Calculated properties

[DFT-r2SCAN] Si in Fd-3m, ordered alloy with B on 1 of 8 Si sites, neutral Si7B cell of symmetry P-43m, in shear on (111) along [11-2], other stresses relaxed: bond length d of the most stretched Si–Si pair at a shear strain of 17.5% = 2.401 Å, bond length d of the most stretched Si–Si pair at a shear strain of 21% = 2.415 Å, bond length d of the most stretched Si–Si pair at a shear strain of 24.5% = 2.433 Å, bond length d of the most stretched Si–Si pair at a shear strain of 28% = 2.456 Å, bond length d of the most stretched Si–Si pair at a shear strain of 31.5% = 2.473 Å, bond length d of the most stretched Si–Si pair at a shear strain of 35% = 2.528 Å
[DFT-r2SCAN] CoSi₂ in Fm3̄m, fluorite phase, compressive loading parallel to [110], uniaxial stress condition (remark: past the first instability in r2SCAN): interatomic distance of the Si-Si neighbours stretched most by the load at 6% strain in compression = 2.908 Å, interatomic distance of the Si-Si neighbours stretched most by the load at 8% strain in compression = 3.001 Å, interatomic distance of the Si-Si neighbours stretched most by the load at 10% strain in compression = 3.092 Å, interatomic distance of the Si-Si neighbours stretched most by the load at 12% strain in compression = 3.170 Å, interatomic distance of the Si-Si neighbours stretched most by the load at 12.5% strain in compression = 3.192 Å, interatomic distance of the Si-Si neighbours stretched most by the load at 13% strain in compression = 3.211 Å